| Compound | Space group | Theory | Remark | Result | experimental value |
|---|---|---|---|---|---|
| Sn3Ge3Se2STe3 | Cm | r2SCAN | doubtful | reciprocal of the direction-averaged inverse hole effective mass 0.152 m₀ | - |
| MgGeO3 (magnesium metagermanate) | Cm, #8 | PBE | doubtful: it includes the strain energy of another functional's geometry | heat of formation -1.94 eV/atom | MgGeO3 (phase not stated): formation enthalpy -1208.3 kJ/mol (298 K) |